crystal	system	theory	remark	minimum W–O bond length [Å]	max. W-O bond distance [Å]	smallest bond length d(W–W) [Å]	maximum W–W bond length [Å]	r(W_surf–Cl_ads) [Å]
W(110) with one threefold-site O atom per two top-layer W atoms (2×1 periodicity)	surface W atom (bonded to 2 O and 10 W, and to Cl of the adsorbate; 1.1 Å below the adsorbate-free surface's top heavy atom; one of 2 alike) beside the adsorbed product of the step TiCl4 → TiCl3* + Cl*, 0.88 nm⁻² coverage	r2SCAN+rVV10	the product may have lower forms	1.99	2.12	2.61	3.19	2.77